Simulation summary

* ordered GaAs0.75P0.25 (#215): DFT (r2SCAN) (remark: signs depend on the cell's orientation) piezoelectric strain coefficient (d14) 3.5 pC/N
* Cu5O13Sc5 (#1): PBEsol+U (remark: signs depend on the cell's orientation) piezoelectric strain coefficient (d31) -1.8 pC/N, piezoelectric strain coefficient (d32) 1.2 pC/N, piezoelectric strain coefficient (d33) 6.0 pC/N, piezoelectric strain coefficient (d34) -12.9 pC/N, piezoelectric strain coefficient (d35) 8.4 pC/N, piezoelectric strain coefficient (d36) 2.5 pC/N
* BaLaNiNbO6 (P1): r2SCAN+U and HSE06 (remark: signs depend on the cell's orientation) piezoelectric strain coefficient (d31) -0.5 pC/N, piezoelectric strain coefficient (d32) -1.1 pC/N, piezoelectric strain coefficient (d33) 1.6 pC/N, piezoelectric strain coefficient (d34) 2.0 pC/N, piezoelectric strain coefficient (d35) -2.5 pC/N, piezoelectric strain coefficient (d36) 1.7 pC/N
* BO3Sb (#9): r2SCAN+rVV10 and r2SCAN (remark: signs depend on the cell's orientation) piezoelectric strain coefficient (d31) 7.0 pC/N, piezoelectric strain coefficient (d32) 6.3 pC/N, piezoelectric strain coefficient (d33) -49.3 pC/N, piezoelectric strain coefficient (d35) 11.2 pC/N
* CaMoO6Sc2 (#1): r2SCAN+U and HSE06 (remark: signs depend on the cell's orientation) piezoelectric strain coefficient (d11) 2.5 pC/N, piezoelectric strain coefficient (d12) -2.8 pC/N, piezoelectric strain coefficient (d13) 0.1 pC/N, piezoelectric strain coefficient (d14) -0.1 pC/N, piezoelectric strain coefficient (d15) -2.2 pC/N, piezoelectric strain coefficient (d16) -0.4 pC/N
* Ge2O7S (#31): r2SCAN+rVV10 and r2SCAN (remark: signs depend on the cell's orientation) piezoelectric strain coefficient (d15) 9.3 pC/N, piezoelectric strain coefficient (d24) 16.5 pC/N, piezoelectric strain coefficient (d31) -4.5 pC/N, piezoelectric strain coefficient (d32) -4.1 pC/N, piezoelectric strain coefficient (d33) 10.5 pC/N
* CrGeO6Sb (#102): r2SCAN+U and HSE06 (remark: signs depend on the cell's orientation) piezoelectric strain coefficient (d15) -0.2 pC/N, piezoelectric strain coefficient (d31) 0.0 pC/N, piezoelectric strain coefficient (d33) 0.0 pC/N
* Cu2SiSeS2 (Imm2): DFT (r2SCAN) (remark: signs depend on the cell's orientation) piezoelectric strain coefficient (d15) 2.3 pC/N, piezoelectric strain coefficient (d24) 0.2 pC/N, piezoelectric strain coefficient (d31) 0.7 pC/N, piezoelectric strain coefficient (d32) 0.1 pC/N, piezoelectric strain coefficient (d33) -0.9 pC/N